{"formula": "the gas-phase oxidative addition NbHCp2 + H2 → NbH3Cp2", "xc": "PW6B95-D3(BJ) on a saddle from the learned potential OrbMol-v2", "remark": "not checked against measurements; DFT didn't confirm this saddle", "transition-state electronic energy relative to the separated reactants, triplet path [kJ/mol]": 248.8}
{"formula": "gas-phase abstraction Ru(CH3)Cp(CO)2 + O → Ru(CH2)Cp(CO)2 + OH", "xc": "PW6B95-D3(BJ) on a saddle from the learned potential OrbMol-v2", "remark": "not checked against measurements; DFT didn't confirm this saddle", "electronic energy of the transition state for step 2 of 2 with respect to the separated reactants, triplet pathway [kJ/mol]": -17.6}
{"formula": "gas-phase formation of IrH2F4 and HF from IrHF5 and H2 by protonolysis", "xc": "PBE0-D3(BJ) on a saddle from the learned potential OrbMol-v2", "remark": "not checked against measurements; DFT didn't confirm this saddle; a far lower saddle may exist; strong spin-orbit coupling is left out", "transition-state electronic energy relative to the separated reactants (doublet path, step 2 of 2) [kJ/mol]": 33.5}
{"formula": "gas-phase abstraction Mo(PhEt)2 + OH → Mo(cyclo[C(CH2CH2)CHCHCHCHCH])(PhEt) + H2O", "case": "PhEt: ethylbenzene", "xc": "PW6B95-D3(BJ) on a saddle from the learned potential OrbMol-v2", "remark": "not checked against measurements; DFT didn't confirm this saddle", "saddle-point electronic energy relative to the reactant asymptote on the doublet potential energy surface [kJ/mol]": -18.7}